Calculated properties

crystal & space group & case & method & remark & overall reaction energy per atom removed [eV] \\
\hline
bulk solid phase of CaO & Fm-3m & etch reaction CaO(s) + 2 Htfac(g) → Ca(tfac)2(g) + H2O(g) (tfac = trifluoroacetylacetonate) & r2SCAN+rVV10 & - & 0.07 \\
bulk solid phase of NiF2 & P42/mnm & etch reaction NiF2(s) + 2 HNMe2(g) → Ni(NMe2)2(g) + 2 HF(g) & RPBE//r2SCAN+rVV10 & only r2SCAN+rVV10 has a lab check's verdict; its electronic state is in doubt & 1.83 \\
bulk Fe crystal & Im-3m & etch reaction Fe(s) + 2 HCl(g) + N2H4(g) → FeCl2(N2H4)(g) + H2(g) & r2SCAN+rVV10 & - & -0.78 \\
MgF2(110) & - & reaction Mg* + 2 F* + 2 Hacnac(g) → Mg vacancy + Mg(acnac)2(g) + 2 HF(g) (acnac = 4-iminopent-2-en-2-olate) at a top Mg atom (originally bonded to 5 F), 1.58 nm² cell & ωB97M-V//r2SCAN+rVV10 & r2SCAN+rVV10 missed its lab check on which materials etch & 4.99 \\
bulk solid phase of SnO2 & P42/mnm & etch reaction SnO2(s) + 4 iPrOH(g) → Sn(OiPr)4(g) + 2 H2O(g) & rev-vdW-DF2//r2SCAN+rVV10 & only r2SCAN+rVV10 has a lab check's verdict & 1.48 \\
a-HfOF2 & - & reaction Hf* + 4 F* + 4 SiI4(g) → Hf vacancy + HfI4(g) + 4 SiFI3(g) at a top Hf atom (originally bonded to 6 F), simulation cell with a 1.39 nm² cross-section parallel to the surface & HSE06-D3(BJ)//r2SCAN+rVV10 & r2SCAN+rVV10 missed its lab check on which materials etch; one site of one small amorphous model & 1.87 \\
fluorinated anatase TiO2(101), with 10.3 F per nm² & - & reaction Ti* + 4 F* + 2 HCOOH(g) → Ti vacancy + TiF2(HCOO)2(g) + 2 HF(g) at a top Ti atom (originally bonded to 4 O and 2 F), simulation cell with a 1.16 nm² cross-section parallel to the surface & HSE06-D3(BJ)//r2SCAN+rVV10 & r2SCAN+rVV10 missed its lab check on which materials etch & 4.40 \\
fluorine-terminated m-ZrO2(-111) with a F surface density of 18.0 nm⁻² & - & reaction Zr* + 4 F* + PMe3(g) → Zr vacancy + ZrF4(PMe3)(g) at a top Zr atom (originally bonded to 6 F; already out on the surface, 6.4 Å from its lattice site), rebuilt surface structure, A_cell = 1.33 nm² & ωB97M-V//r2SCAN+rVV10 & not checked against measurements; the surface has many rebuilt forms, and lower ones may exist; the surface is metastable, as it has a lower form & 1.67 \\
SnF4 (001) & - & reaction Sn* + 4 F* + 2 N2H4(g) → Sn vacancy + SnF4(N2H4)2(g) at a top Sn atom (originally bonded to 6 F), simulation cell with a 1.65 nm² cross-section parallel to the surface & HSE06-D3(BJ)//r2SCAN+rVV10 & not checked against measurements & 1.48 \\
hexacoordinate site on the (100) face of ScF3 & - & reaction Sc* + 3 F* + 3 HBr(g) → Sc vacancy + ScBr3(g) + 3 HF(g) at a top Sc atom (originally bonded to 6 F), simulation cell with a 1.62 nm² cross-section parallel to the surface & rev-vdW-DF2//r2SCAN+rVV10 & r2SCAN+rVV10 missed its lab check on which materials etch; includes a rearrangement of the surface; the vacancy's form may be peculiar to r2SCAN+rVV10 & 4.81 \\
LaCl3 (10-10) & - & reaction La* + 3 Cl* + en(g) → La vacancy + LaCl3(en)(g) (en = ethylenediamine) at a top La atom (originally bonded to 8 Cl), simulation cell with a 1.96 nm² cross-section parallel to the surface & r2SCAN+rVV10 & not checked against measurements & 2.81 \\
bulk solid phase of ZnF2 & P42/mnm & etch reaction ZnF2(s) + en(g) → ZnF2(en)(g) (en = ethylenediamine) & RPBE//r2SCAN+rVV10 & only r2SCAN+rVV10 has a lab check's verdict & 0.21 \\
HfF4 (100) & - & reaction Hf* + 4 F* + 4 iPrOH(g) → Hf vacancy + Hf(OiPr)4(g) + 4 HF(g) at a top Hf atom (originally bonded to 6 F), simulation cell with a 1.52 nm² cross-section parallel to the surface & RPBE//r2SCAN+rVV10 & r2SCAN+rVV10 missed its lab check on which materials etch & 3.02 \\
bulk solid phase of CuCl2 & C2/m & etch reaction CuCl2(s) + Htfac(g) → CuCl(tfac)(g) + HCl(g) (tfac = trifluoroacetylacetonate) & HSE06-D3(BJ)//r2SCAN+rVV10 & only r2SCAN+rVV10 has a lab check's verdict & 1.75 \\
bulk solid phase of CuO & P21/c & etch reaction CuO(s) + 2 H(Me2amd)(g) → Cu(Me2amd)2(g) + H2O(g) (Me2amd = N,N'-dimethylacetamidinate) & HSE06-D3(BJ)//r2SCAN+rVV10 & only r2SCAN+rVV10 has a lab check's verdict; r2SCAN+rVV10 distorts this crystal's cell & 1.08 \\
surface-fluorinated bixbyite Y2O3(111) (F coverage: 3.1 atoms/nm²) & - & reaction Y* + 3 F* + 3 H2(g) → Y vacancy + YH3(g) + 3 HF(g) at a top Y atom (originally bonded to 3 O and 3 F), simulation cell with a 1.94 nm² cross-section parallel to the surface & HSE06-D3(BJ)//r2SCAN+rVV10 & r2SCAN+rVV10 missed its lab check on which materials etch & 15.50 \\
CuCl (110) & - & reaction Cu* + Cl* + CNCH3(g) → Cu vacancy + CuCl(CNCH3)(g) at a top Cu atom (originally bonded to 3 Cl), simulation cell with a 1.60 nm² cross-section parallel to the surface & RPBE//r2SCAN+rVV10 & not checked against measurements; the whole slab distorted, so it may not be the real surface & -0.73 \\
(10-14) surface of CoCl2 with one extra CoCl2 unit & - & reaction Co* + 2 Cl* + 2 Hhfac(g) → Co(hfac)2(g) + 2 HCl(g) at the added Co atom (originally bonded to 4 Cl), simulation cell with a 1.49 nm² cross-section parallel to the surface & rev-vdW-DF2//r2SCAN+rVV10 & r2SCAN+rVV10 missed its lab check on which materials etch; another spin state is close in energy & 0.66 \\
bare MgO(100) surface & - & reaction Mg* + 2 HCl(g) + PEt3(g) → Mg vacancy holding 2 H + MgCl2(PEt3)(g) at a top Mg atom (originally bonded to 5 O), simulation cell with a 1.41 nm² cross-section parallel to the surface & RPBE//r2SCAN+rVV10 & not checked against measurements & -0.14 \\
bulk solid phase of ZnCl2 & Pna21 & etch reaction ZnCl2(s) + 2 PEt3(g) → ZnCl2(PEt3)2(g) & HSE06-D3(BJ)//r2SCAN+rVV10 & only r2SCAN+rVV10 has a lab check's verdict & -0.83 \\
CrF3(01-12) at its fivefold site & - & reaction Cr* + 3 F* + Sn(acac)2(g) → Cr vacancy + CrF2(acac)(g) + SnF(acac)(g) at a top Cr atom (originally bonded to 5 F), 1.27 nm² cell & HSE06-D3(BJ)//r2SCAN+rVV10 & r2SCAN+rVV10 missed its lab check on which materials etch; includes a rearrangement of the surface & 4.95 \\
a-SiO2 with 1.4 free OH/nm² & - & reaction Si* + 4 Htfac(g) → Si vacancy holding 4 H + Si(tfac)4(g) (tfac = trifluoroacetylacetonate) at a top Si atom (originally bonded to 4 O), simulation cell with a 1.45 nm² cross-section parallel to the surface & r2SCAN+rVV10 & this method missed its lab check on which materials etch; a state may be metastable; another Si also takes a fifth neighbour, which the equation doesn't show; one patch of a glass that a learned potential made; the site is in a strained three-membered ring; the surface is metastable, as it has a lower form & -1.56 \\
chlorinated (-111)-oriented slab of monoclinic HfO2 with 9.2 × 10¹⁴ chlorine atoms per cm² & - & reaction Hf* + 4 Cl* + 4 H2O(g) → Hf vacancy + Hf(OH)4(g) + 4 HCl(g) at a top Hf atom (originally bonded to 4 O and 3 Cl), simulation cell with a 1.31 nm² cross-section parallel to the surface & ωB97M-V//r2SCAN+rVV10 & r2SCAN+rVV10 missed its lab check on which materials etch; includes the strain of a crowded layer; may include a rearrangement of the surface & 3.14 \\
α-AlF3(01-12) + 1 AlF3 & - & reaction Al* + 3 F* + 2 H2O(g) → AlF(OH)2(g) + 2 HF(g) at the added Al atom (originally bonded to 5 F), simulation cell with a 1.92 nm² cross-section parallel to the surface & ωB97M-V//r2SCAN+rVV10 & r2SCAN+rVV10 missed its lab check on which materials etch & 4.22 \\